CaZnIn intermetallic [P31m, trigonal], neutral zinc vacancy, 27-atom cell, chemical potentials of the pure elements by HSE06 (remark: doubtful: it includes the strain energy of another functional's geometry) → formation energy 1.07 eV
K3BP2 [C2/c], neutral B vacancy, 24-atom cell, from the pure elements by PBEsol → formation energy 0.99 eV